Simulation summary

Task: estimate the PBEsol ΔSCF on HSE06 geometries result for a Zr atom (bonded to 5 O at 2.05 to 2.14 Å; 2.5 Å from the defect's centre; 0.9 Å into the amorphous ZrO2 from the interface) at an O vacancy (charge -1; spin moment 1 μB; 1.9 Å into the amorphous ZrO2 from the interface) in a stack of amorphous ZrO2/amorphous Al2O3 heterostructure (remark: atoms' shifts narrowly missed their lab check; one small model of the interface).
Answer: initial-state part of the Zr 3d shift (relative to the same atom without the defect) -0.84 eV